When Pt diffusion by exchange with a vacancy in TiSi₂ (titanium silicide) (Fddd, #70) (replacing silicon, with a silicon-site vacancy as its partner, axes labelled in order of increasing length a, b, c) is calculated with DFT (r2SCAN), the QTAIM (Bader) net atomic charge of Pt at the saddle point is -1.58 e, the transition-state platinum magnetic moment is 0.0 μ_B, the relaxation volume at the saddle point is 6.4 Å3, the shortest Pt-Si interatomic distance at the saddle point is 2.52 Å and the shortest Pt-Ti interatomic distance at the saddle point is 2.58 Å.
We ran DFT (r2SCAN) on Pt diffusion by exchange with a vacancy in TiN (titanium nitride) (Fm3̄m, #225) (N-site substitutional–vacancy pair, vacancy also on the N site) and found that its QTAIM (Bader) net atomic charge of Pt at the saddle point is -1.42 e, its transition-state platinum magnetic moment is 0.0 μ_B, its relaxation volume at the saddle point is 22.3 Å3, its shortest Pt-Ti interatomic distance at the saddle point is 2.32 Å and its shortest Pt-N interatomic distance at the saddle point is 2.94 Å.
When Pt diffusion by exchange with a vacancy in TaSi₂ (tantalum silicide) (P6₂22, #180) (Si-site substitutional–vacancy pair, vacancy also on the Si site) is calculated with DFT (r2SCAN), the Bader charge of Pt in the lowest-energy configuration is -1.27 e, the local magnetic moment on Pt in the most stable configuration is 0.0 μ_B, the relaxation volume Ω_rel of the lowest-energy state is 1.7 Å3, the shortest Pt-Si distance in the lowest-energy state is 2.53 Å and the shortest Pt-Ta distance in the lowest-energy state is 2.61 Å.
When the Pt-Al compound PtAl₂ (Fm3̄m, #225) (isostructural with calcium fluoride) is calculated with DFT (r2SCAN), the Bader charge of Pt (on the site beside 8 Al) is -3.86 e and the Bader charge of Al (on the site beside 4 Pt and 6 Al) is 1.93 e.
We ran r²SCAN+rVV10 on one Pt atom on free-standing monolayer GaS with one S vacancy in the upper face (where it lands from above) and found that its QTAIM charge of Pt is -0.68 e, its Hirshfeld moment on Pt is 0.00 μ_B, its N↑ − N↓ is 0 μ_B and its distance of closest approach between Pt and Ga atoms is 2.39 Å.
We ran r²SCAN+rVV10 on 1H-WSe₂ monolayer, free-standing, with one top-side Se point vacancy and one Pt atom (at its adsorption site for approach from above) and found that its QTAIM charge of Pt is -0.56 e, its Hirshfeld moment on Pt is 0.00 μ_B, its N↑ − N↓ is 0 μ_B and its distance of closest approach between Pt and W atoms is 2.60 Å.
We ran DFT (r2SCAN) on (111) cleavage through a layer of substitutional Pt on Al sites in Al (Fm3̄m, #225) (platinum sheet concentration 3.63/nm², equivalent to 1 in every 4 primitive planar cells, neutral supercell, to be split at an interlayer distance of 2.30 Å, Pt in the still intact crystal) and found that its q_Bader(Pt) is -3.13 e, its shortest platinum-aluminum distance is 2.76 Å and its expansion perpendicular to the sheet is -0.11 Å.
When Pt diffusion by exchange with a vacancy in Ti-Al compound TiAl₃ (I4/mmm, #139) (Al-site substitutional–vacancy pair, vacancy also on the Al site) is calculated with DFT (r2SCAN), the QTAIM (Bader) net atomic charge of Pt at the saddle point is -2.94 e, the transition-state platinum magnetic moment is 0.0 μ_B, the relaxation volume at the saddle point is -1.4 Å3, the shortest Pt-Al interatomic distance at the saddle point is 2.55 Å and the shortest Pt-Ti interatomic distance at the saddle point is 2.75 Å.
We ran r²SCAN+rVV10 on Pt/GaSe monolayer with one upper-face Se monovacancy (one Pt atom, no substrate) (at its adsorption site for approach from above) and found that its QTAIM charge of Pt is -0.71 e, its Hirshfeld moment on Pt is 0.00 μ_B, its N↑ − N↓ is 0 μ_B and its distance of closest approach between Pt and Ga atoms is 2.40 Å.
We ran r²SCAN on r²SCAN+rVV10 geometries on a surface Pt atom (bonded to 9 Pt, and to Ru of the adsorbate; 0.1 Å above the adsorbate-free surface's top heavy atom) beside the adsorbed product of the step RuO4 → RuO3* + O* on pristine Pt(111) (adsorbed at a surface density of 0.94 × 10¹⁴ per cm²) (remark: the program warned about the relaxation's electronic state; the product may have lower forms) and found that its Bader effective charge of platinum in the ground state is -0.11 e and its final-state partial charge on Pt from Bader analysis, including the charge of the core hole is -0.07 e.
We ran DFT (r2SCAN) on a Pt substitutional on N (Pt_N) in TiAlN₂ (titanium aluminum nitride) (I4₁/amd, #141) (atomically ordered alloy) and found that its q_Bader(Pt) is -1.69 e, its μ(Pt) is 0.0 μ_B, its V_rel is 18.3 Å3, its shortest platinum-aluminum distance is 2.25 Å, its shortest platinum-titanium distance is 2.31 Å and its shortest platinum-nitrogen distance is 2.71 Å.
We ran DFT (r2SCAN) on Pt diffusion by exchange with a vacancy in MoSi₂ (molybdenum silicide) (I4/mmm, #139) (Si-site substitutional–vacancy pair, vacancy also on the Si site) and found that its Bader charge of Pt in the lowest-energy configuration is -0.99 e, its local magnetic moment on Pt in the most stable configuration is 0.0 μ_B, its relaxation volume Ω_rel of the lowest-energy state is 1.8 Å3, its shortest Pt-Mo distance in the lowest-energy state is 2.53 Å and its shortest Pt-Si distance in the lowest-energy state is 2.55 Å.
We ran r²SCAN+rVV10 on one platinum atom on an unsupported, defect-free monolayer of 1H-MoS₂ (adsorbed state, relaxed) and found that its QTAIM charge of Pt is 0.09 e, its Hirshfeld moment on Pt is 0.00 μ_B, its N↑ − N↓ is 0 μ_B, its distance of closest approach between Pt and S atoms is 2.28 Å and its distance of closest approach between Pt and Mo atoms is 2.71 Å.